Simulation summary

Crystal & Space group & Theory & Permittivity at 633 nm (ε1) & Permittivity at 633 nm (ε2) \\
\hline
tetragonal TiNiPt₂ & I4/mmm & r²SCAN & 22 & 32 \\